First-principles data

With transition-state theory on rev-vdW-DF2//r²SCAN+rVV10, we obtain for the reaction [C5H14NSi]* + HfCl4 → Cl* + [C5H14NSi]HfCl3* at a full inhibitor layer of (dimethylamino)trimethylsilane (bound by SiMe3(NMe2) → SiC5H14N* + ½ H2; 0.9 per nm²) on pristine NiSi(010) in the Pnma setting, where b is the smallest lattice parameter (1.13 nm² supercell, gas pressure 10 Pa) (remark: not checked against measurements; the product can fall back, so it assumes a further step that takes 1 s; the slab has a lower form; with estimated vibrations) a base-10 logarithm of the per-site net rate in s⁻¹ at 150 °C, assuming no competing reactions of -20.3, a base-10 logarithm of the per-site net rate in s⁻¹ at 250 °C, assuming no competing reactions of -17.4 and a base-10 logarithm of the per-site net rate in s⁻¹ at 350 °C, assuming no competing reactions of -16.6. With transition-state theory on optB88-vdW//r²SCAN+rVV10, we obtain for the reaction HfCl4 → HfCl3* + Cl* at a full inhibitor layer of trimethylamine (bound by NMe3 → C3H8N* + ½ H2; 3.4 per nm²) on bare W(110) surface (1.48 nm² supercell, gas pressure 10 Pa) (remark: not checked against measurements; from a constrained structure, not a true saddle; the inhibitors move aside, over an unknown barrier; the product can fall back, so it assumes a further step that takes 1 s; the top may be a constrained point on the way into the layer; with estimated vibrations) a base-10 logarithm of the per-site net rate in s⁻¹ at 150 °C, assuming no competing reactions of -3.7, a base-10 logarithm of the per-site net rate in s⁻¹ at 250 °C, assuming no competing reactions of -5.7 and a base-10 logarithm of the per-site net rate in s⁻¹ at 350 °C, assuming no competing reactions of -7.0. With transition-state theory on rev-vdW-DF2//r²SCAN+rVV10, we obtain for the reaction [C4H10N]* + HfCp(NMe2)3 → NMe2* + [C4H10N]Hf(C5H5)(NMe2)2 (HfCp(NMe2)3 = (cyclopentadienyl)tris(dimethylamido)hafnium) at a full inhibitor layer of butylamine (bound by BuNH2 → C4H10N* + ½ H2; 6.1 per nm²), less one molecule per cell, on bare Cu(111) surface (1.48 nm² supercell, gas pressure 10 Pa) (remark: not checked against measurements; a higher saddle may lie on the way; an inhibitor lifts off the surface, over an unknown barrier; from a constrained structure, not a true saddle; includes a rearrangement of the surface; the top may be a constrained point on the way into the layer; with estimated vibrations) a base-10 logarithm of the per-site net rate in s⁻¹ at 150 °C, assuming no competing reactions of -29.7, a base-10 logarithm of the per-site net rate in s⁻¹ at 250 °C, assuming no competing reactions of -24.5 and a base-10 logarithm of the per-site net rate in s⁻¹ at 350 °C, assuming no competing reactions of -21.0. With transition-state theory on rev-vdW-DF2//r²SCAN+rVV10, we obtain for the reaction Mo(MeCp)(CO)2(NO) → O* + C8H7MoNO2* (Mo(MeCp)(CO)2(NO) = dicarbonyl(methylcyclopentadienyl)(nitrosyl)molybdenum) at a full inhibitor layer of butanethiol (bound by BuSH → C4H9S* + ½ H2; 5.6 per nm²) on clean TiN(100) surface (1.78 nm² supercell, gas pressure 10 Pa) (remark: not checked against measurements; a structure isn't fully relaxed; from a constrained structure, not a true saddle; the final products' energy is unknown; the inhibitors move aside, over an unknown barrier; the reference layer relaxed to a lower form; the top may be a constrained point on the way into the layer; with estimated vibrations) a base-10 logarithm of the per-site net rate in s⁻¹ at 150 °C, assuming no competing reactions of -73.7, a base-10 logarithm of the per-site net rate in s⁻¹ at 250 °C, assuming no competing reactions of -60.3 and a base-10 logarithm of the per-site net rate in s⁻¹ at 350 °C, assuming no competing reactions of -51.2. Calculations on the reaction Hf(NMe2)4 → HfC8H24N4(H)* (in which the surface's O-H bond parts, with what it took from the surface in brackets; Hf(NMe2)4 = tetrakis(dimethylamido)hafnium) at a full inhibitor layer of (dimethylamino)trimethylsilane (bound by SiMe3(NMe2) + H* → SiC3H9* + C2H7N; 2.5 per nm²) on amorphous HfO2 with 6.7 OH per nm² (1.19 nm² cell, gas at 10 Pa) with transition-state theory on ωB97M-V//r²SCAN+rVV10 (remark: not checked against measurements; a product has no bond to the surface, and might desorb; one patch of a glass that a learned potential made; the product can fall back, so it assumes a further step that takes 1 s; with estimated vibrations) yield a base-10 logarithm of the per-site net rate in s⁻¹ at 150 °C, assuming no competing reactions of -12.2, a base-10 logarithm of the per-site net rate in s⁻¹ at 250 °C, assuming no competing reactions of -13.8 and a base-10 logarithm of the per-site net rate in s⁻¹ at 350 °C, assuming no competing reactions of -15.0. With transition-state theory on rev-vdW-DF2//r²SCAN+rVV10, we obtain for the reaction aniline → NHPh* + H* (by N-H scission, opening one of the surface's Si-O bonds) on α-cristobalite SiO2(101) with 4.9 OCH3 per nm² (1.63 nm² cell, gas at 10 Pa) (remark: this method missed its lab check on sticking probabilities; the product can fall back, so it assumes a further step that takes 1 s; with estimated vibrations) a base-10 logarithm of the per-site net rate in s⁻¹ at 150 °C, assuming no competing reactions of -26.7, a base-10 logarithm of the per-site net rate in s⁻¹ at 250 °C, assuming no competing reactions of -24.5, a base-10 logarithm of the per-site net rate in s⁻¹ at 350 °C, assuming no competing reactions of -23.0 and a base-10 logarithm of the per-site net rate in s⁻¹ at 450 °C, assuming no competing reactions of -22.0. Calculations on the reaction Hf(NMe2)4 → C8H23HfN4* + H* (by C-H scission; Hf(NMe2)4 = tetrakis(dimethylamido)hafnium) at a full inhibitor layer of trimethoxy(propyl)silane (bound by Si(nPr)(OMe)3 → SiC5H13O2* + CH2O* + ½ H2; 2.0 per nm²) on bare Mo(110) surface (1.54 nm² supercell, gas pressure 10 Pa) with transition-state theory on r²SCAN+rVV10 (remark: not checked against measurements; assumes that the H is carried off; the inhibitors move aside, over an unknown barrier; with estimated vibrations) yield a base-10 logarithm of the per-site net rate in s⁻¹ at 150 °C, assuming no competing reactions of -8.3, a base-10 logarithm of the per-site net rate in s⁻¹ at 250 °C, assuming no competing reactions of -7.9 and a base-10 logarithm of the per-site net rate in s⁻¹ at 350 °C, assuming no competing reactions of -7.6. With transition-state theory on r²SCAN+rVV10, we obtain for the reaction Ru(dmpd)2 → C14H21Ru* + H* (by C-H scission; Ru(dmpd)2 = bis(2,4-dimethylpentadienyl)ruthenium) at a full inhibitor layer of aniline (bound by aniline → C6H6N* + ½ H2; 1.9 per nm²), less one molecule per cell, on bare Ru(0001) surface (1.57 nm² supercell, gas pressure 10 Pa) (remark: not checked against measurements; with estimated vibrations) a base-10 logarithm of the per-site net rate in s⁻¹ at 150 °C, assuming no competing reactions of 4.2, a base-10 logarithm of the per-site net rate in s⁻¹ at 250 °C, assuming no competing reactions of 4.1 and a base-10 logarithm of the per-site net rate in s⁻¹ at 350 °C, assuming no competing reactions of 4.1. Calculations on the reaction [C11H19O2]* + Hf(NMe2)4 → NMe2* + [C11H19O2]Hf(NMe2)3 (Hf(NMe2)4 = tetrakis(dimethylamido)hafnium) at a full inhibitor layer of 2,2,6,6-tetramethyl-3,5-heptanedione (enol) (bound by Hthd + NH2* → C11H19O2* + NH3; 1.7 per nm²), less one molecule per cell, on NH$_2$/NH-terminated amorphous Si$_3$N$_4$ (4.3 NH$_2$/nm², 4.3 NH/nm²) (1.16 nm² supercell, gas pressure 10 Pa) with transition-state theory on ωB97M-V//r²SCAN+rVV10 (remark: not checked against measurements; from a constrained structure, not a true saddle; its edge-sharing tetrahedra may be unusually reactive; one patch of a glass that a learned potential made; other bonds change too; the final products' energy is unknown; the reference layer relaxed to a lower form; the slab has a lower form; with estimated vibrations) yield a base-10 logarithm of the per-site net rate in s⁻¹ at 150 °C, assuming no competing reactions of -58.4, a base-10 logarithm of the per-site net rate in s⁻¹ at 250 °C, assuming no competing reactions of -48.8 and a base-10 logarithm of the per-site net rate in s⁻¹ at 350 °C, assuming no competing reactions of -42.2. Calculations on the reaction MoOF4 → MoOF3* + F* on Cu native-oxide surrogate, Cu$_2$O(100) with 5.6 bridging OH per square nanometer (1.43 nm² supercell, gas pressure 10 Pa) with transition-state theory on rev-vdW-DF2//r²SCAN+rVV10 (remark: this method missed its lab check on sticking probabilities; a lower path may exist; an electron probably moves on adsorption; the product can fall back, so it assumes a further step that takes 1 s; with estimated vibrations) yield a base-10 logarithm of the per-site net rate in s⁻¹ at 150 °C, assuming no competing reactions of -10.4, a base-10 logarithm of the per-site net rate in s⁻¹ at 250 °C, assuming no competing reactions of -9.7, a base-10 logarithm of the per-site net rate in s⁻¹ at 350 °C, assuming no competing reactions of -10.2 and a base-10 logarithm of the per-site net rate in s⁻¹ at 450 °C, assuming no competing reactions of -10.6. With transition-state theory on HSE06-D3(BJ)//r²SCAN+rVV10, we obtain for the reaction O-[C3H9Si]* + Ru(EtCp)2 → O-Ru(EtCp)* + [C3H9Si]EtCp (Ru(EtCp)2 = bis(ethylcyclopentadienyl)ruthenium) at a full inhibitor layer of (dimethylamino)trimethylsilane (bound by SiMe3(NMe2) + H* → SiC3H9* + C2H7N; 3.4 per nm²), less one molecule per cell, on amorphous InGaZnO$_4$ with 6.9 OH/nm² (1.16 nm² supercell, gas pressure 10 Pa) (remark: not checked against measurements; from a constrained structure, not a true saddle; one patch of a glass that a learned potential made; the final products' energy is unknown; the slab has a lower form; with estimated vibrations) a base-10 logarithm of the per-site net rate in s⁻¹ at 150 °C, assuming no competing reactions of -68.0, a base-10 logarithm of the per-site net rate in s⁻¹ at 250 °C, assuming no competing reactions of -55.3 and a base-10 logarithm of the per-site net rate in s⁻¹ at 350 °C, assuming no competing reactions of -46.7. Calculations on the reaction O-[C5H13O2Si]* + HfCl4 → O-HfCl3* + [C5H13O2Si]Cl at a full inhibitor layer of trimethoxy(propyl)silane (bound by Si(nPr)(OMe)3 + H* → SiC5H13O2* + CH4O; 1.6 per nm²) on amorphous Ta$_2$O$_5$ with 4.7 OH/nm² (1.27 nm² supercell, gas pressure 10 Pa) with transition-state theory on rev-vdW-DF2//r²SCAN+rVV10 (remark: not checked against measurements; one patch of a glass that a learned potential made; the slab has a lower form; with estimated vibrations) yield a base-10 logarithm of the per-site net rate in s⁻¹ at 150 °C, assuming no competing reactions of -10.4, a base-10 logarithm of the per-site net rate in s⁻¹ at 250 °C, assuming no competing reactions of -6.8 and a base-10 logarithm of the per-site net rate in s⁻¹ at 350 °C, assuming no competing reactions of -5.6. Calculations on the reaction O-H* + Zr(NMe2)4 → O-Zr(NMe2)3* + HNMe2 (Zr(NMe2)4 = tetrakis(dimethylamido)zirconium) on hydroxylated m-ZrO$_2$($\bar{1}$11) with 4.5 bridging OH/nm² (1.33 nm² supercell, gas pressure 10 Pa) with transition-state theory on HSE06-D3(BJ)//r²SCAN+rVV10 (remark: r2SCAN+rVV10 missed its lab check on sticking probabilities; a lower path may exist; includes a rearrangement of the surface) yield a base-10 logarithm of the per-site net rate in s⁻¹ at 150 °C, assuming no competing reactions of 4.2, a base-10 logarithm of the per-site net rate in s⁻¹ at 250 °C, assuming no competing reactions of 4.1, a base-10 logarithm of the per-site net rate in s⁻¹ at 350 °C, assuming no competing reactions of 4.1 and a base-10 logarithm of the per-site net rate in s⁻¹ at 450 °C, assuming no competing reactions of 4.1. Calculations on the reaction AcOH → C2H3O2* + H* (by C-H scission; AcOH = acetic acid) on bare Co(0001) surface (0.84 nm² supercell, gas pressure 10 Pa) with transition-state theory on r²SCAN+rVV10 (remark: this method missed its lab check on sticking probabilities; assumes that the H is carried off; with estimated vibrations) yield a base-10 logarithm of the per-site net rate in s⁻¹ at 150 °C, assuming no competing reactions of 1.6, a base-10 logarithm of the per-site net rate in s⁻¹ at 250 °C, assuming no competing reactions of 1.4, a base-10 logarithm of the per-site net rate in s⁻¹ at 350 °C, assuming no competing reactions of 1.2 and a base-10 logarithm of the per-site net rate in s⁻¹ at 450 °C, assuming no competing reactions of 1.1. With transition-state theory on rev-vdW-DF2//r²SCAN+rVV10, we obtain for the reaction [C2H3O2]* + Ru(tmm)(CO)3 → [C2H3O2]Ru(tmm)(CO)2* + CO (Ru(tmm)(CO)3 = tricarbonyl(trimethylenemethane)ruthenium) at a full inhibitor layer of acetic acid (bound by AcOH + OH* → C2H3O2* + H2O; 5.7 per nm²), less one molecule per cell, on OH-covered wurtzite CoO(0001) (5.7 bridging OH/nm²) as a model for the native oxide on Co (1.40 nm² supercell, gas pressure 10 Pa) (remark: not checked against measurements; an unconfirmed saddle; this method nearly closes the oxide's gap; with estimated vibrations) a base-10 logarithm of the per-site net rate in s⁻¹ at 150 °C, assuming no competing reactions of -28.6, a base-10 logarithm of the per-site net rate in s⁻¹ at 250 °C, assuming no competing reactions of -23.3 and a base-10 logarithm of the per-site net rate in s⁻¹ at 350 °C, assuming no competing reactions of -19.8. Calculations on the reaction [C6H6N]* + Mo(PhEt)2 → [C6H6N]Mo(PhEt)* + PhEt (Mo(PhEt)2 = bis(ethylbenzene)molybdenum) at a full inhibitor layer of aniline (bound by aniline + OH* → C6H6N* + H2O; 4.5 per nm²) on amorphous Al$_2$O$_3$ with 7.2 OH/nm² (1.11 nm² supercell, gas pressure 10 Pa) with transition-state theory on r²SCAN+rVV10 (remark: not checked against measurements; crowded by its periodic images; from a constrained structure, not a true saddle; one patch of a glass that a learned potential made; the slab has a lower form; with estimated vibrations) yield a base-10 logarithm of the per-site net rate in s⁻¹ at 150 °C, assuming no competing reactions of -45.5, a base-10 logarithm of the per-site net rate in s⁻¹ at 250 °C, assuming no competing reactions of -37.2 and a base-10 logarithm of the per-site net rate in s⁻¹ at 350 °C, assuming no competing reactions of -31.6. Calculations on the reaction C2H5O* + H* → EtOH at a full inhibitor layer of ethanol (bound by EtOH + OH* → C2H5O* + H2O; 3.4 per nm²) on a-WO$_3$ with 4.1 OH/nm² (W native oxide model) (1.46 nm² supercell) with transition-state theory on ωB97M-V//r²SCAN+rVV10 (remark: r2SCAN+rVV10 missed its lab check on layers' densities and losses; may be too low, as electrons probably enter the slab's coarsely sampled conduction band; one patch of a glass that a learned potential made; the loss may only thin the layer) yield a base-10 logarithm of the per-site net rate in s⁻¹ at 150 °C, assuming no competing reactions of -6.6, a base-10 logarithm of the per-site net rate in s⁻¹ at 250 °C, assuming no competing reactions of -1.8, a base-10 logarithm of the per-site net rate in s⁻¹ at 350 °C, assuming no competing reactions of 1.4 and a base-10 logarithm of the per-site net rate in s⁻¹ at 450 °C, assuming no competing reactions of 3.8. With transition-state theory on r²SCAN+rVV10, we obtain for the reaction C6H11O* + H* → C6H12O at a full inhibitor layer of 3-hexyne (bound by hexyne + H* → C6H11*; 2.7 per nm²) on amorphous MoO$_3$ with an OH density of 4.1 nm⁻², as a model of native Mo oxide (1.46 nm² supercell) (remark: this method missed its lab check on layers' densities and losses; one patch of a glass that a learned potential made; the loss may only thin the layer; the reference surface relaxed to a lower form) a base-10 logarithm of the per-site net rate in s⁻¹ at 150 °C, assuming no competing reactions of -12.3, a base-10 logarithm of the per-site net rate in s⁻¹ at 250 °C, assuming no competing reactions of -6.3, a base-10 logarithm of the per-site net rate in s⁻¹ at 350 °C, assuming no competing reactions of -2.3 and a base-10 logarithm of the per-site net rate in s⁻¹ at 450 °C, assuming no competing reactions of 0.6. With transition-state theory on optB88-vdW//r²SCAN+rVV10, we obtain for the reaction Si-H* + SiCl4 → Si-Cl* + SiHCl3 on (110) face of silicon in which every outermost atom carries one hydrogen atom (1.25 nm² supercell, gas pressure 10 Pa) (remark: r2SCAN+rVV10 missed its lab check on sticking probabilities) a base-10 logarithm of the per-site net rate in s⁻¹ at 150 °C, assuming no competing reactions of -17.9, a base-10 logarithm of the per-site net rate in s⁻¹ at 250 °C, assuming no competing reactions of -14.4, a base-10 logarithm of the per-site net rate in s⁻¹ at 350 °C, assuming no competing reactions of -12.0 and a base-10 logarithm of the per-site net rate in s⁻¹ at 450 °C, assuming no competing reactions of -10.3. Calculations on the reaction SiMe2(NMe2)2 → SiMe2(NMe2)* + NMe2* (with further changes of bonds; SiMe2(NMe2)2 = bis(dimethylamino)dimethylsilane) on bare C54-TiSi2(001) (1.57 nm² cell, gas at 10 Pa) with transition-state theory on optB88-vdW//r²SCAN+rVV10 (remark: r2SCAN+rVV10 missed its lab check on sticking probabilities; a lower path may exist; other bonds change too; the product can fall back, so it assumes a further step that takes 1 s; the slab has a lower form) yield a base-10 logarithm of the per-site net rate in s⁻¹ at 150 °C, assuming no competing reactions of 4.3, a base-10 logarithm of the per-site net rate in s⁻¹ at 250 °C, assuming no competing reactions of 2.5, a base-10 logarithm of the per-site net rate in s⁻¹ at 350 °C, assuming no competing reactions of -0.3 and a base-10 logarithm of the per-site net rate in s⁻¹ at 450 °C, assuming no competing reactions of -2.3. Calculations on the reaction HfCpCl3 → Hf(C5H5)Cl2* + Cl* (HfCpCl3 = trichloro(cyclopentadienyl)hafnium) on amorphous TiO2 with 4.1 OH per nm² (1.46 nm² cell, gas at 10 Pa) with transition-state theory on HSE06-D3(BJ)//r²SCAN+rVV10 (remark: r2SCAN+rVV10 missed its lab check on sticking probabilities; one patch of a glass that a learned potential made; the product can fall back, so it assumes a further step that takes 1 s; the product is barely a minimum; the saddle may be that of another motion) yield a base-10 logarithm of the per-site net rate in s⁻¹ at 150 °C, assuming no competing reactions of -3.4, a base-10 logarithm of the per-site net rate in s⁻¹ at 250 °C, assuming no competing reactions of -2.7, a base-10 logarithm of the per-site net rate in s⁻¹ at 350 °C, assuming no competing reactions of -2.5 and a base-10 logarithm of the per-site net rate in s⁻¹ at 450 °C, assuming no competing reactions of -3.8. With transition-state theory on optB88-vdW//r²SCAN+rVV10, we obtain for the reaction O-[C3H9Si]* + MoCl5 → O-MoCl4* + [C3H9Si]Cl at a full inhibitor layer of (dimethylamino)trimethylsilane (bound by SiMe3(NMe2) + H* → SiC3H9* + C2H7N; 2.5 per nm²) on amorphous-like RuO$_2$ layer on Ru(0001) with 3.8 surface OH per nm² (modelling Ru's native oxide) (1.57 nm² supercell, gas pressure 10 Pa) (remark: not checked against measurements; from a constrained structure, not a true saddle; its electronic state is in doubt; one patch of a glass that a learned potential made; other bonds change too; with estimated vibrations) a base-10 logarithm of the per-site net rate in s⁻¹ at 250 °C, assuming no competing reactions of -15.1, a base-10 logarithm of the per-site net rate in s⁻¹ at 400 °C, assuming no competing reactions of -12.2 and a base-10 logarithm of the per-site net rate in s⁻¹ at 550 °C, assuming no competing reactions of -10.3.